DFT results

Formula & Symmetry & Functional & Unscreened Drude plasma energy [eV] & Smallest principal value of unscreened ħω_p [eV] & Lowest volume plasmon energy Ep [eV] & Absorptance averaged over the solar spectrum in the opaque limit [%] & Luminous transmittance of a 10 nm thick film [%] & Width of the energy range where the principal components of Re ε differ in sign [eV] \\
\hline
Ce2NbReN6 & P2_1/c, monoclinic & DFT-r2SCAN & 2.62 & 2.36 & 13.90 & 55 & 30 & 0.00 \\